When Ba2SrPt9 in No. 166 is calculated with DFT-r2SCAN, the optical absorption per unit volume of a small spherical particle in water between 400 and 700 nm is 17 μm²/μm³ and the optical absorption per unit volume of a small spherical particle in water between 700 and 1350 nm is 4.2 μm²/μm³.

When Au8Zn in No. 139 is calculated with DFT-r2SCAN, the optical absorption per unit volume of a small spherical particle in water between 400 and 700 nm is 31 μm²/μm³ and the optical absorption per unit volume of a small spherical particle in water between 700 and 1350 nm is 1.2 μm²/μm³.

When Mg2Ni5B2As in No. 127 is calculated with DFT-r2SCAN, the optical absorption per unit volume of a small spherical particle in water between 400 and 700 nm is 19 μm²/μm³ and the optical absorption per unit volume of a small spherical particle in water between 700 and 1350 nm is 6.1 μm²/μm³.

When CsCl-type GdCu is calculated with DFT-r2SCAN, the optical absorption per unit volume of a small spherical particle in water between 400 and 700 nm is 24 μm²/μm³ and the optical absorption per unit volume of a small spherical particle in water between 700 and 1350 nm is 6.3 μm²/μm³.

We ran DFT-r2SCAN on Ca2Pt6GaB in R-3m and found that its optical absorption per unit volume of a small spherical particle in water between 400 and 700 nm is 16 μm²/μm³ and its optical absorption per unit volume of a small spherical particle in water between 700 and 1350 nm is 5.4 μm²/μm³.

When SrCu2Al3 in No. 63 is calculated with DFT-r2SCAN, the optical absorption per unit volume of a small spherical particle in water between 400 and 700 nm is 11 μm²/μm³ and the optical absorption per unit volume of a small spherical particle in water between 700 and 1350 nm is 3.8 μm²/μm³.

When MgAg6Al6 in No. 191 is calculated with DFT-r2SCAN, the optical absorption per unit volume of a small spherical particle in water between 400 and 700 nm is 9.4 μm²/μm³ and the optical absorption per unit volume of a small spherical particle in water between 700 and 1350 nm is 3.3 μm²/μm³.

When YMgZn2Ga2 in No. 164 is calculated with DFT-r2SCAN, the optical absorption per unit volume of a small spherical particle in water between 400 and 700 nm is 11 μm²/μm³ and the optical absorption per unit volume of a small spherical particle in water between 700 and 1350 nm is 5.6 μm²/μm³.

When CuV2Se4 in No. 227 is calculated with DFT-r2SCAN, the optical absorption per unit volume of a small spherical particle in water between 400 and 700 nm is 12 μm²/μm³ and the optical absorption per unit volume of a small spherical particle in water between 700 and 1350 nm is 12 μm²/μm³.

We ran DFT-r2SCAN on LaMg5Zn2 in Immm and found that its optical absorption per unit volume of a small spherical particle in water between 400 and 700 nm is 16 μm²/μm³ and its optical absorption per unit volume of a small spherical particle in water between 700 and 1350 nm is 4.0 μm²/μm³.

We ran DFT-r2SCAN on NiAuIn4 in P4/mmm and found that its optical absorption per unit volume of a small spherical particle in water between 400 and 700 nm is 11 μm²/μm³ and its optical absorption per unit volume of a small spherical particle in water between 700 and 1350 nm is 5.4 μm²/μm³.

We ran DFT-r2SCAN on Mg2FeCo3 in No. 166 and found that its optical absorption per unit volume of a small spherical particle in water between 400 and 700 nm is 20 μm²/μm³ and its optical absorption per unit volume of a small spherical particle in water between 700 and 1350 nm is 4.3 μm²/μm³.

When Ba2Zn3InAl4 in No. 115 is calculated with DFT-r2SCAN, the optical absorption per unit volume of a small spherical particle in water between 400 and 700 nm is 14 μm²/μm³ and the optical absorption per unit volume of a small spherical particle in water between 700 and 1350 nm is 7.0 μm²/μm³.

When UOs3B2 in P6/mmm is calculated with DFT-r2SCAN, the optical absorption per unit volume of a small spherical particle in water between 400 and 700 nm is 11 μm²/μm³ and the optical absorption per unit volume of a small spherical particle in water between 700 and 1350 nm is 3.5 μm²/μm³.

When NbAgIn2 in No. 123 is calculated with DFT-r2SCAN, the optical absorption per unit volume of a small spherical particle in water between 400 and 700 nm is 11 μm²/μm³ and the optical absorption per unit volume of a small spherical particle in water between 700 and 1350 nm is 6.1 μm²/μm³.

When HfNiIrSn in No. 216 is calculated with DFT-r2SCAN, the optical absorption per unit volume of a small spherical particle in water between 400 and 700 nm is 11 μm²/μm³ and the optical absorption per unit volume of a small spherical particle in water between 700 and 1350 nm is 7.1 μm²/μm³.